Relaxed structures from a DFT study of Hf(NMe2)4 adsorbed on TiN(111), with a full layer of F in the places of the next N

They can include metastable forms and reference structures, such as a clean host or a free molecule. Learned potentials proposed many of the starting structures, and made any amorphous part.

A slab (C8F12H24HfN40O12Ti48), relaxed in r2SCAN+rVV10 with the first 48 atoms held:
145
Lattice="10.3475 0 0 -5.1737 8.9612 0 0 0 33" pbc="T T F"
O 1.725 0 5
O 6.898 0 5
O -0.862 1.494 5
O 4.311 1.494 5
O 1.725 2.987 5
O 6.898 2.987 5
O -0.862 4.481 5
O 4.311 4.481 5
O -3.449 5.974 5
O 1.725 5.974 5
O -0.862 7.468 5
O 4.311 7.468 5
Ti 3.449 0 5.95
Ti 8.623 0 5.95
Ti 0.862 1.494 5.95
Ti 6.036 1.494 5.95
Ti -1.725 2.987 5.95
Ti 3.449 2.987 5.95
Ti 0.862 4.481 5.95
Ti 6.036 4.481 5.95
Ti -1.725 5.974 5.95
Ti 3.449 5.974 5.95
Ti -4.311 7.468 5.95
Ti 0.862 7.468 5.95
N 0 0 7.17
N 5.174 0 7.17
N 2.587 1.494 7.17
N 7.761 1.494 7.17
N 0 2.987 7.17
N 5.174 2.987 7.17
N -2.587 4.481 7.17
N 2.587 4.481 7.17
N 0 5.974 7.17
N 5.174 5.974 7.17
N -2.587 7.468 7.17
N 2.587 7.468 7.17
Ti 1.725 0 8.389
Ti 6.898 0 8.389
Ti -0.862 1.494 8.389
Ti 4.311 1.494 8.389
Ti 1.725 2.987 8.389
Ti 6.898 2.987 8.389
Ti -0.862 4.481 8.389
Ti 4.311 4.481 8.389
Ti -3.449 5.974 8.389
Ti 1.725 5.974 8.389
Ti -0.862 7.468 8.389
Ti 4.311 7.468 8.389
N 3.456 0.001 9.625
N 8.625 0.005 9.636
N 0.86 1.5 9.624
N 6.036 1.495 9.618
N -1.719 2.988 9.626
N 3.452 2.991 9.636
N 0.862 4.481 9.617
N 6.034 4.486 9.626
N -1.722 5.978 9.636
N 3.456 5.975 9.625
N -4.311 7.468 9.617
N 0.861 7.474 9.625
Ti 5.183 0.016 10.873
Ti 2.578 1.48 10.865
Ti 7.746 1.507 10.874
Ti 0.008 3.001 10.874
Ti 5.193 2.983 10.876
Ti 2.572 4.494 10.87
Ti 7.753 4.467 10.869
Ti 0.019 5.97 10.87
Ti 5.184 5.988 10.872
Ti -2.6 7.481 10.872
Ti 2.58 7.455 10.868
Ti -5.155 8.955 10.87
N 6.896 2.985 12.033
N 1.723 5.972 12.028
N -3.45 8.959 12.025
N 6.888 0.008 12.096
N -0.856 1.505 12.116
N 4.324 1.486 12.097
N 1.712 2.992 12.094
N -0.854 4.474 12.096
N 4.32 4.488 12.116
N 6.886 5.98 12.098
N -0.857 7.48 12.113
N 4.323 7.46 12.094
Ti 3.381 0.027 13.181
Ti 0.919 1.447 13.179
Ti 6.069 1.545 13.186
Ti 3.434 2.963 13.171
Ti 8.555 3.013 13.188
Ti 6.095 4.436 13.19
Ti 0.889 4.532 13.172
Ti -1.737 5.956 13.171
Ti 3.386 5.994 13.173
Ti 0.916 7.426 13.175
Ti -4.281 7.522 13.177
Ti 3.44 8.942 13.17
F 5.167 0.004 14.347
F 0.007 2.982 14.344
F 5.181 5.989 14.346
F 10.328 0.011 14.443
F 7.79 1.48 14.439
F 5.147 2.995 14.431
F 2.591 4.467 14.43
F -0.015 5.999 14.431
F -2.567 7.458 14.442
F 2.598 1.517 14.491
F -2.566 4.514 14.487
F 2.612 7.474 14.473
H 4.067 5.207 16.347
H 0.195 4.245 16.388
H 1.069 8.315 16.446
H 7.842 0.074 16.642
H 0.017 1.767 16.814
H 4.002 3.5 16.791
H 6.186 6.494 16.839
H -1.158 5.276 16.857
C 4.334 4.484 17.127
C 1.71 8.877 17.139
C -0.539 4.436 17.18
H 4.251 0.579 17.318
N -1.347 3.268 17.447
N 5.754 4.487 17.39
N 6.278 1.172 17.512
C -0.524 2.102 17.712
C 6.237 5.818 17.707
Hf 7.045 3.017 17.943
H 3.752 4.758 18.024
H -3.064 5.788 18.034
H 1.88 8.226 18.013
C 4.955 0.965 18.072
H 9.213 1.256 18.054
H 0.027 4.75 18.072
H 4.533 1.903 18.452
H 0.223 2.297 18.496
H 5.66 6.278 18.524
H 4.971 0.254 18.912
N 7.01 3.206 19.981
H 4.995 3.805 20.037
H -1.33 2.688 20.318
C 5.813 3.554 20.717
C 8.111 2.93 20.876
H 5.472 2.732 21.366
H 5.979 4.427 21.367
H 7.895 2.084 21.548
H -2.01 3.797 21.516

A slab (C8F12H24HfN40O12Ti48), relaxed in r2SCAN+rVV10 with the first 48 atoms held:
145
Lattice="10.3475 0 0 -5.1737 8.9612 0 0 0 33" pbc="T T F"
O 1.725 0 5
O 6.898 0 5
O -0.862 1.494 5
O 4.311 1.494 5
O 1.725 2.987 5
O 6.898 2.987 5
O -0.862 4.481 5
O 4.311 4.481 5
O -3.449 5.974 5
O 1.725 5.974 5
O -0.862 7.468 5
O 4.311 7.468 5
Ti 3.449 0 5.95
Ti 8.623 0 5.95
Ti 0.862 1.494 5.95
Ti 6.036 1.494 5.95
Ti -1.725 2.987 5.95
Ti 3.449 2.987 5.95
Ti 0.862 4.481 5.95
Ti 6.036 4.481 5.95
Ti -1.725 5.974 5.95
Ti 3.449 5.974 5.95
Ti -4.311 7.468 5.95
Ti 0.862 7.468 5.95
N 0 0 7.17
N 5.174 0 7.17
N 2.587 1.494 7.17
N 7.761 1.494 7.17
N 0 2.987 7.17
N 5.174 2.987 7.17
N -2.587 4.481 7.17
N 2.587 4.481 7.17
N 0 5.974 7.17
N 5.174 5.974 7.17
N -2.587 7.468 7.17
N 2.587 7.468 7.17
Ti 1.725 0 8.389
Ti 6.898 0 8.389
Ti -0.862 1.494 8.389
Ti 4.311 1.494 8.389
Ti 1.725 2.987 8.389
Ti 6.898 2.987 8.389
Ti -0.862 4.481 8.389
Ti 4.311 4.481 8.389
Ti -3.449 5.974 8.389
Ti 1.725 5.974 8.389
Ti -0.862 7.468 8.389
Ti 4.311 7.468 8.389
N 3.456 0.001 9.627
N 8.626 0.004 9.635
N 0.861 1.498 9.624
N 6.035 1.494 9.618
N -1.718 2.989 9.626
N 3.453 2.991 9.636
N 0.863 4.481 9.618
N 6.035 4.486 9.624
N -1.721 5.978 9.635
N 3.456 5.975 9.627
N -4.311 7.469 9.618
N 0.859 7.473 9.623
Ti 5.185 0.012 10.877
Ti 2.576 1.482 10.866
Ti 7.746 1.506 10.868
Ti 0.013 2.998 10.87
Ti 5.194 2.984 10.87
Ti 2.574 4.492 10.876
Ti 7.751 4.471 10.872
Ti 0.02 5.97 10.87
Ti 5.187 5.985 10.871
Ti -2.601 7.48 10.872
Ti 2.576 7.456 10.864
Ti -5.155 8.957 10.876
N 6.896 2.987 12.029
N 1.721 5.973 12.03
N -3.452 8.959 12.031
N 6.884 0.004 12.087
N -0.851 1.5 12.113
N 4.322 1.488 12.102
N 1.713 2.991 12.09
N -0.851 4.475 12.101
N 4.319 4.49 12.116
N 6.887 5.976 12.091
N -0.854 7.479 12.116
N 4.324 7.462 12.101
Ti 3.38 0.02 13.188
Ti 0.926 1.455 13.183
Ti 6.079 1.541 13.177
Ti 3.43 2.969 13.173
Ti 8.562 2.998 13.175
Ti 6.09 4.439 13.181
Ti 0.899 4.525 13.176
Ti -1.743 5.965 13.173
Ti 3.384 5.997 13.178
Ti 0.92 7.426 13.182
Ti -4.267 7.507 13.18
Ti 3.422 8.947 13.167
F 5.177 0.016 14.339
F 10.32 -0.001 14.403
F 0.004 2.994 14.356
F 5.155 2.993 14.432
F 2.609 4.472 14.448
F -0.017 5.976 14.426
F 5.173 5.982 14.357
F 2.61 1.516 14.491
F 7.785 1.482 14.455
F -2.553 4.494 14.46
F -2.567 7.454 14.455
F 2.612 7.486 14.483
H -0.098 1.308 16.431
H 1.03 8.198 16.379
H 6.806 3.813 16.57
H 5.667 5.158 16.654
H 4.174 7.941 16.7
H 4.835 1.316 16.765
H 1.572 1.625 16.911
H 0.348 6.64 16.861
C 0.654 1.114 17.208
C 6.462 4.645 17.199
C 0.458 7.683 17.162
H -1.2 4.166 17.345
N -0.831 8.301 17.373
N -4.293 8.657 17.386
N -2.802 5.548 17.514
C 4.477 0.759 17.644
C 4.805 7.95 17.601
H 3.513 1.196 17.935
H 4.984 6.903 17.879
Hf -2.653 7.556 17.883
H 0.283 1.582 18.134
H 6.024 4.196 18.106
C -1.681 4.824 18.087
H 1.078 7.716 18.074
H 4.213 8.402 18.413
H 5.178 0.951 18.471
H -0.908 5.511 18.453
H -1.986 4.201 18.941
N -2.553 7.744 19.919
H -0.462 7.558 20.025
H 5.725 7.976 20.209
C -1.33 7.639 20.685
C -3.699 7.892 20.788
H -1.332 6.76 21.349
H -1.178 8.522 21.324
H -3.619 8.795 21.413
H -3.811 7.037 21.473

A slab (C8F12H24HfN40O12Ti48), relaxed in r2SCAN+rVV10 with the first 48 atoms held:
145
Lattice="10.3475 0 0 -5.1737 8.9612 0 0 0 33" pbc="T T F"
O 1.725 0 5
O 6.898 0 5
O -0.862 1.494 5
O 4.311 1.494 5
O 1.725 2.987 5
O 6.898 2.987 5
O -0.862 4.481 5
O 4.311 4.481 5
O -3.449 5.974 5
O 1.725 5.974 5
O -0.862 7.468 5
O 4.311 7.468 5
Ti 3.449 0 5.95
Ti 8.623 0 5.95
Ti 0.862 1.494 5.95
Ti 6.036 1.494 5.95
Ti -1.725 2.987 5.95
Ti 3.449 2.987 5.95
Ti 0.862 4.481 5.95
Ti 6.036 4.481 5.95
Ti -1.725 5.974 5.95
Ti 3.449 5.974 5.95
Ti -4.311 7.468 5.95
Ti 0.862 7.468 5.95
N 0 0 7.17
N 5.174 0 7.17
N 2.587 1.494 7.17
N 7.761 1.494 7.17
N 0 2.987 7.17
N 5.174 2.987 7.17
N -2.587 4.481 7.17
N 2.587 4.481 7.17
N 0 5.974 7.17
N 5.174 5.974 7.17
N -2.587 7.468 7.17
N 2.587 7.468 7.17
Ti 1.725 0 8.389
Ti 6.898 0 8.389
Ti -0.862 1.494 8.389
Ti 4.311 1.494 8.389
Ti 1.725 2.987 8.389
Ti 6.898 2.987 8.389
Ti -0.862 4.481 8.389
Ti 4.311 4.481 8.389
Ti -3.449 5.974 8.389
Ti 1.725 5.974 8.389
Ti -0.862 7.468 8.389
Ti 4.311 7.468 8.389
N 3.455 0.001 9.624
N 8.625 0.005 9.635
N 0.86 1.5 9.626
N 6.036 1.494 9.617
N -1.719 2.988 9.625
N 3.451 2.992 9.635
N 0.862 4.481 9.617
N 6.034 4.487 9.626
N -1.722 5.979 9.636
N 3.455 5.975 9.624
N -4.311 7.469 9.617
N 0.86 7.474 9.626
Ti 5.18 0.016 10.873
Ti 2.58 1.48 10.867
Ti 7.747 1.508 10.872
Ti 0.006 3.003 10.874
Ti 5.192 2.982 10.872
Ti 2.573 4.495 10.872
Ti 7.755 4.467 10.868
Ti 0.018 5.968 10.871
Ti 5.18 5.99 10.872
Ti -2.601 7.482 10.872
Ti 2.581 7.455 10.868
Ti -5.156 8.956 10.872
N 6.897 2.985 12.029
N 1.723 5.972 12.029
N -3.45 8.958 12.03
N 6.887 0.007 12.099
N -0.858 1.505 12.116
N 4.322 1.487 12.09
N 1.713 2.994 12.1
N -0.852 4.473 12.092
N 4.317 4.492 12.113
N 6.888 5.982 12.1
N -0.857 7.478 12.113
N 4.322 7.461 12.091
Ti 3.386 0.03 13.178
Ti 0.915 1.447 13.182
Ti 6.058 1.549 13.179
Ti 3.443 2.963 13.172
Ti 8.557 3.014 13.18
Ti 6.088 4.436 13.181
Ti 0.884 4.537 13.177
Ti -1.73 5.951 13.173
Ti 3.386 6.002 13.176
Ti 0.913 7.423 13.181
Ti -4.289 7.523 13.179
Ti 3.442 8.938 13.172
F 5.169 0.007 14.338
F 5.167 5.977 14.35
F 10.327 0.015 14.448
F 7.779 1.485 14.435
F -0.006 2.992 14.352
F 5.153 3.003 14.447
F 2.608 4.479 14.426
F -0.018 5.987 14.448
F -2.562 7.463 14.418
F 2.602 1.514 14.476
F -2.574 4.501 14.486
F 2.604 7.485 14.48
H 1.387 3.115 16.34
H 6.749 0.024 16.353
H 6.827 5.988 16.374
H -4.293 7.551 16.671
H 0.56 7.618 16.833
H 3.064 3.102 16.894
H -0.149 1.302 17.1
H 6.074 2.332 17.085
C -3.73 6.743 17.144
C 2.032 2.923 17.207
C 0.993 8.56 17.18
H -1.362 5.478 17.491
N 5.133 0.506 17.621
N 1.869 1.574 17.698
N -2.511 7.24 17.737
H 5.962 6.263 17.89
C 0.484 1.272 18.001
C 5.668 1.809 17.964
H 1.772 3.67 17.973
H 1.709 8.333 17.987
Hf 3.23 0.17 18.245
C -1.707 6.163 18.281
H 0.385 0.266 18.43
H 4.889 2.452 18.394
H 6.473 1.737 18.712
H 0.057 1.98 18.729
H -0.814 6.554 18.783
H -2.26 5.565 19.021
N 3.404 0.251 20.284
H 0.193 8.462 20.292
H 1.494 1.042 20.658
C -0.596 8.75 20.992
C 2.373 0.685 21.2
H 4.989 0.572 21.648
H -0.814 7.879 21.631
H 2.721 1.509 21.841
H -3.125 8.833 21.868

A slab (C8F12H24HfN40O12Ti48), relaxed in r2SCAN+rVV10 with the first 48 atoms held:
145
Lattice="10.3475 0 0 -5.1737 8.9612 0 0 0 33" pbc="T T F"
O 1.725 0 5
O 6.898 0 5
O -0.862 1.494 5
O 4.311 1.494 5
O 1.725 2.987 5
O 6.898 2.987 5
O -0.862 4.481 5
O 4.311 4.481 5
O -3.449 5.974 5
O 1.725 5.974 5
O -0.862 7.468 5
O 4.311 7.468 5
Ti 3.449 0 5.95
Ti 8.623 0 5.95
Ti 0.862 1.494 5.95
Ti 6.036 1.494 5.95
Ti -1.725 2.987 5.95
Ti 3.449 2.987 5.95
Ti 0.862 4.481 5.95
Ti 6.036 4.481 5.95
Ti -1.725 5.974 5.95
Ti 3.449 5.974 5.95
Ti -4.311 7.468 5.95
Ti 0.862 7.468 5.95
N 0 0 7.17
N 5.174 0 7.17
N 2.587 1.494 7.17
N 7.761 1.494 7.17
N 0 2.987 7.17
N 5.174 2.987 7.17
N -2.587 4.481 7.17
N 2.587 4.481 7.17
N 0 5.974 7.17
N 5.174 5.974 7.17
N -2.587 7.468 7.17
N 2.587 7.468 7.17
Ti 1.725 0 8.389
Ti 6.898 0 8.389
Ti -0.862 1.494 8.389
Ti 4.311 1.494 8.389
Ti 1.725 2.987 8.389
Ti 6.898 2.987 8.389
Ti -0.862 4.481 8.389
Ti 4.311 4.481 8.389
Ti -3.449 5.974 8.389
Ti 1.725 5.974 8.389
Ti -0.862 7.468 8.389
Ti 4.311 7.468 8.389
N 3.449 0 9.617
N 8.621 0.005 9.625
N 0.865 1.498 9.636
N 6.043 1.495 9.625
N -1.724 2.987 9.617
N 3.447 2.993 9.625
N 0.869 4.482 9.625
N 6.038 4.485 9.636
N -1.727 5.98 9.625
N 3.449 5.975 9.618
N -4.305 7.469 9.625
N 0.865 7.472 9.636
Ti 5.16 0.014 10.871
Ti 2.606 1.489 10.872
Ti 7.77 1.507 10.873
Ti -0.014 3.001 10.871
Ti 5.166 2.974 10.866
Ti -2.568 4.475 10.871
Ti 2.596 4.495 10.873
Ti -0.009 5.962 10.867
Ti 5.16 5.988 10.873
Ti -2.578 7.482 10.873
Ti 2.606 7.463 10.873
Ti 5.166 8.948 10.868
N 4.31 1.492 12.026
N -0.864 4.478 12.026
N 4.31 7.465 12.028
N 6.904 0.01 12.115
N 9.474 1.499 12.095
N 1.732 2.998 12.114
N 6.91 2.98 12.097
N 4.3 4.488 12.095
N -3.444 5.985 12.115
N 1.736 5.968 12.1
N -0.875 7.473 12.094
N -3.439 8.954 12.1
Ti 3.483 0.053 13.177
Ti 0.849 1.476 13.172
Ti 5.969 1.518 13.181
Ti 3.508 2.943 13.178
Ti -1.691 3.039 13.178
Ti 0.794 4.503 13.18
Ti 6.022 4.461 13.174
Ti -1.672 5.927 13.177
Ti 3.484 6.028 13.184
Ti 0.847 7.449 13.172
Ti 5.966 7.49 13.186
Ti 3.504 8.916 13.18
F 7.762 1.501 14.347
F 2.59 4.482 14.34
F -2.581 7.471 14.34
F 2.571 1.513 14.431
F 0.02 2.977 14.442
F 7.742 4.488 14.435
F 5.198 5.957 14.44
F 2.564 7.48 14.435
F 0.02 8.951 14.442
F 0.015 0.027 14.482
F 5.191 3.006 14.484
F 0.002 5.998 14.478
H 1.609 5.47 16.377
H -2.965 8.816 16.37
H 3.54 8.768 16.425
H -2.695 6.324 16.532
H 3.625 3.993 16.551
H 7.24 0.607 16.981
H 8.784 1.487 16.965
C 8.32 0.51 17.174
H 1.027 0.647 17.424
C 1.851 5.863 17.373
H 1.515 6.903 17.412
C -3.417 8.795 17.371
C -3.103 6.428 17.548
C 3.74 4.404 17.564
N 3.268 5.77 17.658
N -4.046 7.522 17.652
H 4.801 4.335 17.825
H 6.772 5.474 17.807
H 2.562 0.057 18.089
H 1.252 5.288 18.097
H 3.192 3.737 18.249
H -2.247 6.563 18.23
N 8.604 0.036 18.512
Hf 4.44 7.245 18.458
C 8.105 0.92 19.536
H 7.013 1.043 19.469
H 8.548 1.924 19.456
N 4.788 6.646 20.366
H 8.341 0.522 20.524
H 3.03 5.51 20.531
H -3.708 7.625 20.53
C 3.912 5.773 21.12
C 5.979 6.984 21.12
H 4.418 4.838 21.405
H 6.547 6.086 21.405
H 3.567 6.25 22.05
H 5.732 7.519 22.049

A slab (C8F12H24HfN40O12Ti48), relaxed in rev-vdW-DF2 with the first 48 atoms held:
145
Lattice="10.362 0 0 -5.181 8.9737 0 0 0 33.0462" pbc="T T F"
O 1.727 0 5.007
O 6.908 0 5.007
O -0.863 1.496 5.007
O 4.317 1.496 5.007
O 1.727 2.991 5.007
O 6.908 2.991 5.007
O -0.863 4.487 5.007
O 4.317 4.487 5.007
O -3.454 5.982 5.007
O 1.727 5.982 5.007
O -0.863 7.479 5.007
O 4.317 7.479 5.007
Ti 3.454 0 5.958
Ti 8.635 0 5.958
Ti 0.863 1.496 5.958
Ti 6.045 1.496 5.958
Ti -1.727 2.991 5.958
Ti 3.454 2.991 5.958
Ti 0.863 4.487 5.958
Ti 6.045 4.487 5.958
Ti -1.727 5.982 5.958
Ti 3.454 5.982 5.958
Ti -4.317 7.479 5.958
Ti 0.863 7.479 5.958
N 0 0 7.18
N 5.181 0 7.18
N 2.591 1.496 7.18
N 7.772 1.496 7.18
N 0 2.991 7.18
N 5.181 2.991 7.18
N -2.591 4.487 7.18
N 2.591 4.487 7.18
N 0 5.982 7.18
N 5.181 5.982 7.18
N -2.591 7.479 7.18
N 2.591 7.479 7.18
Ti 1.727 0 8.401
Ti 6.908 0 8.401
Ti -0.863 1.496 8.401
Ti 4.317 1.496 8.401
Ti 1.727 2.991 8.401
Ti 6.908 2.991 8.401
Ti -0.863 4.487 8.401
Ti 4.317 4.487 8.401
Ti -3.454 5.982 8.401
Ti 1.727 5.982 8.401
Ti -0.863 7.479 8.401
Ti 4.317 7.479 8.401
N 3.46 0.001 9.64
N 8.637 0.004 9.648
N 0.862 1.501 9.639
N 6.045 1.497 9.633
N -1.722 2.992 9.639
N 3.457 2.995 9.648
N 0.864 4.487 9.633
N 6.043 4.492 9.639
N -1.725 5.986 9.648
N 3.46 5.984 9.639
N -4.317 7.478 9.633
N 0.862 7.483 9.639
Ti 5.189 0.013 10.886
Ti 2.584 1.485 10.88
Ti 7.76 1.506 10.885
Ti 0.007 3.003 10.887
Ti 5.196 2.988 10.887
Ti 2.579 4.497 10.883
Ti 7.765 4.477 10.881
Ti 0.015 5.979 10.883
Ti 5.189 5.994 10.887
Ti -2.602 7.489 10.885
Ti 2.585 7.468 10.88
Ti -5.165 8.969 10.883
N 6.9 0.006 12.108
N -0.858 1.505 12.129
N 4.327 1.49 12.111
N 1.717 2.995 12.108
N 6.907 2.99 12.057
N -0.856 4.482 12.11
N 4.324 4.493 12.129
N 1.726 5.982 12.054
N 6.898 5.988 12.11
N -0.859 7.487 12.128
N 4.327 7.473 12.11
N -3.454 8.972 12.054
Ti 3.4 0.021 13.198
Ti 0.91 1.458 13.197
Ti 6.071 1.536 13.198
Ti 3.441 2.971 13.192
Ti 8.581 3.013 13.2
Ti 0.888 4.528 13.19
Ti 6.093 4.452 13.202
Ti -1.74 5.965 13.192
Ti 3.402 6 13.192
Ti 0.908 7.445 13.193
Ti -4.292 7.521 13.195
Ti 3.445 8.958 13.191
F 5.178 0.004 14.401
F 0.005 2.988 14.396
F 5.185 5.992 14.4
F 10.347 0.01 14.477
F 2.599 1.512 14.515
F 7.792 1.491 14.472
F 5.167 2.996 14.464
F -2.578 4.507 14.511
F 2.595 4.48 14.469
F -0.01 6.003 14.464
F -2.575 7.471 14.477
F 2.608 7.482 14.501
H 4.166 4.915 16.442
H 0.129 4.294 16.481
H 1.223 8.444 16.556
H 7.993 0.231 16.802
H 0.174 1.849 17.037
H 6.135 6.418 16.979
H 4.175 3.251 17.072
H -1.236 5.28 17.053
C 4.422 4.294 17.319
C -0.541 4.477 17.341
C 1.873 8.933 17.306
H 4.413 0.41 17.703
N -1.26 3.274 17.718
N 5.822 4.425 17.674
N 6.409 1.127 17.876
C 6.197 5.811 17.905
C -0.356 2.16 17.961
H 3.757 4.623 18.148
H 2.104 8.169 18.079
H 0.094 4.85 18.172
H 9.461 1.276 18.337
Hf 7.156 2.998 18.266
H -3.129 5.885 18.28
C 5.126 0.783 18.468
H 0.417 2.415 18.716
H 5.542 6.29 18.663
H 4.659 1.658 18.951
H 0.045 8.967 19.242
N 7.14 3.246 20.315
H 5.093 3.763 20.375
H -1.18 2.808 20.628
C 5.939 3.578 21.056
C 8.272 3.046 21.198
H 6.078 4.493 21.668
H 5.643 2.766 21.753
H -1.879 3.955 21.8
H 8.095 2.219 21.917

A slab (C8F12H24HfN40O12Ti48), relaxed in vdW-DF2 with the first 48 atoms held:
145
Lattice="10.6041 0 0 -5.3021 9.1834 0 0 0 33.8184" pbc="T T F"
O 1.768 0 5.124
O 7.069 0 5.124
O -0.883 1.531 5.124
O 4.418 1.531 5.124
O 1.768 3.061 5.124
O 7.069 3.061 5.124
O -0.883 4.592 5.124
O 4.418 4.592 5.124
O -3.535 6.122 5.124
O 1.768 6.122 5.124
O -0.883 7.653 5.124
O 4.418 7.653 5.124
Ti 3.534 0 6.098
Ti 8.837 0 6.098
Ti 0.883 1.531 6.098
Ti 6.186 1.531 6.098
Ti -1.768 3.061 6.098
Ti 3.534 3.061 6.098
Ti 0.883 4.592 6.098
Ti 6.186 4.592 6.098
Ti -1.768 6.122 6.098
Ti 3.534 6.122 6.098
Ti -4.418 7.653 6.098
Ti 0.883 7.653 6.098
N 0 0 7.348
N 5.302 0 7.348
N 2.651 1.531 7.348
N 7.953 1.531 7.348
N 0 3.061 7.348
N 5.302 3.061 7.348
N -2.651 4.592 7.348
N 2.651 4.592 7.348
N 0 6.122 7.348
N 5.302 6.122 7.348
N -2.651 7.653 7.348
N 2.651 7.653 7.348
Ti 1.768 0 8.597
Ti 7.069 0 8.597
Ti -0.883 1.531 8.597
Ti 4.418 1.531 8.597
Ti 1.768 3.061 8.597
Ti 7.069 3.061 8.597
Ti -0.883 4.592 8.597
Ti 4.418 4.592 8.597
Ti -3.535 6.122 8.597
Ti 1.768 6.122 8.597
Ti -0.883 7.653 8.597
Ti 4.418 7.653 8.597
N 3.539 0.001 9.862
N 8.839 0.004 9.869
N 0.882 1.535 9.861
N 6.186 1.532 9.856
N -1.763 3.062 9.862
N 3.537 3.064 9.869
N 0.883 4.592 9.855
N 6.185 4.595 9.862
N -1.766 6.125 9.869
N 3.54 6.123 9.861
N -4.418 7.653 9.856
N 0.883 7.657 9.861
Ti 5.309 0.011 11.139
Ti 2.645 1.52 11.131
Ti 7.941 1.541 11.136
Ti 0.006 3.071 11.142
Ti 5.317 3.058 11.141
Ti 2.639 4.602 11.135
Ti 7.948 4.582 11.135
Ti 0.015 6.118 11.134
Ti 5.31 6.132 11.138
Ti 2.646 7.643 11.135
Ti -2.662 7.663 11.14
Ti -5.287 9.178 11.136
N 1.767 6.121 12.35
N 7.064 0.004 12.392
N -0.879 1.538 12.41
N 4.426 1.526 12.394
N 1.759 3.064 12.39
N 7.068 3.059 12.353
N -0.878 4.588 12.393
N 4.424 4.595 12.41
N 7.061 6.127 12.393
N 4.426 7.649 12.392
N -0.881 7.66 12.409
N -3.535 9.181 12.35
Ti 3.489 0.021 13.503
Ti 0.926 1.5 13.501
Ti 6.208 1.561 13.502
Ti 3.521 3.04 13.495
Ti 8.79 3.079 13.505
Ti 0.902 4.625 13.493
Ti 6.228 4.565 13.506
Ti -1.778 6.106 13.496
Ti 3.494 6.136 13.494
Ti 0.919 7.626 13.495
Ti -4.4 7.686 13.5
Ti 3.528 9.17 13.494
F 5.296 0.002 14.721
F 0.006 3.057 14.715
F 5.305 6.13 14.723
F 10.593 0.009 14.785
F 2.658 1.544 14.823
F 7.971 1.526 14.781
F 5.291 3.062 14.769
F -2.641 4.609 14.817
F 2.65 4.586 14.773
F -0.006 6.14 14.774
F -2.639 7.648 14.784
F 2.668 7.652 14.802
H 4.229 4.932 16.749
H -0.096 4.434 16.765
H 1.272 8.616 16.823
H 8.121 0.229 17.129
H 0.09 1.96 17.23
H 4.268 3.268 17.343
H 6.133 6.481 17.324
H -1.471 5.327 17.423
C 4.479 4.305 17.613
C -0.734 4.553 17.648
C 1.874 9.118 17.59
H 4.496 0.347 17.84
N -1.399 3.288 18.002
N 5.889 4.467 17.999
N 6.47 1.104 18.133
C -0.421 2.198 18.174
C 6.216 5.882 18.244
H 3.8 4.597 18.432
H 2.089 8.372 18.374
H 9.693 1.283 18.524
H -0.094 4.913 18.47
C 5.144 0.72 18.648
Hf 7.237 2.992 18.573
H -3.365 5.987 18.619
H 0.35 2.463 18.914
H 5.543 6.326 18.994
H 4.638 1.574 19.108
H -0.085 9.112 19.41
N 7.264 3.197 20.662
H 5.166 3.475 20.791
H -1.253 2.979 20.939
C 6.036 3.376 21.447
C 8.442 3.099 21.532
H 5.855 2.526 22.124
H 6.086 4.283 22.07
H 8.37 2.244 22.222
H -2.044 4.003 22.15

A slab (F12N36O12Ti48), relaxed in rev-vdW-DF2 with the first 48 atoms held:
108
Lattice="10.362 0 0 -5.181 8.9737 0 0 0 33.0462" pbc="T T F"
O 1.727 0 5.007
O 6.908 0 5.007
O -0.863 1.496 5.007
O 4.317 1.496 5.007
O 1.727 2.991 5.007
O 6.908 2.991 5.007
O -0.863 4.487 5.007
O 4.317 4.487 5.007
O -3.454 5.982 5.007
O 1.727 5.982 5.007
O -0.863 7.479 5.007
O 4.317 7.479 5.007
Ti 3.454 0 5.958
Ti 8.635 0 5.958
Ti 0.863 1.496 5.958
Ti 6.045 1.496 5.958
Ti -1.727 2.991 5.958
Ti 3.454 2.991 5.958
Ti 0.863 4.487 5.958
Ti 6.045 4.487 5.958
Ti -1.727 5.982 5.958
Ti 3.454 5.982 5.958
Ti -4.317 7.479 5.958
Ti 0.863 7.479 5.958
N 0 0 7.18
N 5.181 0 7.18
N 2.591 1.496 7.18
N 7.772 1.496 7.18
N 0 2.991 7.18
N 5.181 2.991 7.18
N -2.591 4.487 7.18
N 2.591 4.487 7.18
N 0 5.982 7.18
N 5.181 5.982 7.18
N -2.591 7.479 7.18
N 2.591 7.479 7.18
Ti 1.727 0 8.401
Ti 6.908 0 8.401
Ti -0.863 1.496 8.401
Ti 4.317 1.496 8.401
Ti 1.727 2.991 8.401
Ti 6.908 2.991 8.401
Ti -0.863 4.487 8.401
Ti 4.317 4.487 8.401
Ti -3.454 5.982 8.401
Ti 1.727 5.982 8.401
Ti -0.863 7.479 8.401
Ti 4.317 7.479 8.401
N 3.459 0.002 9.639
N 8.637 0.004 9.647
N 0.862 1.501 9.639
N 6.045 1.497 9.633
N -1.722 2.993 9.639
N 3.456 2.996 9.647
N 0.864 4.488 9.633
N 6.043 4.492 9.639
N -1.725 5.987 9.647
N 3.459 5.984 9.639
N -4.317 7.479 9.633
N 0.862 7.484 9.639
Ti 5.188 0.013 10.887
Ti 2.585 1.487 10.881
Ti 7.761 1.507 10.884
Ti 0.007 3.003 10.887
Ti 5.196 2.988 10.885
Ti 2.58 4.498 10.884
Ti 7.766 4.478 10.881
Ti 0.015 5.98 10.885
Ti 5.188 5.995 10.887
Ti -2.601 7.489 10.885
Ti 2.585 7.47 10.881
Ti -5.166 8.971 10.885
N 1.727 0 12.06
N 6.901 0.006 12.108
N -0.858 1.505 12.126
N 4.326 1.493 12.108
N 1.72 2.997 12.108
N 6.908 2.991 12.061
N -0.855 4.484 12.108
N 4.323 4.496 12.126
N 1.727 5.983 12.061
N 6.901 5.988 12.108
N -0.858 7.487 12.126
N 4.326 7.475 12.108
Ti 3.407 0.021 13.196
Ti 0.906 1.465 13.196
Ti 6.067 1.534 13.194
Ti 3.445 2.977 13.191
Ti 8.588 3.012 13.196
Ti 0.886 4.525 13.194
Ti 6.086 4.457 13.196
Ti -1.736 5.968 13.191
Ti 3.407 6.003 13.196
Ti 0.905 7.448 13.196
Ti -4.295 7.517 13.194
Ti 3.444 8.959 13.191
F 5.184 0.006 14.403
F 0.003 2.997 14.403
F 5.184 5.988 14.403
F 10.351 0.011 14.464
F 2.6 1.511 14.5
F 7.786 1.492 14.465
F 5.17 3.002 14.464
F -2.581 4.502 14.5
F 2.606 4.483 14.465
F -0.011 5.994 14.464
F -2.575 7.475 14.465
F 2.599 7.494 14.5
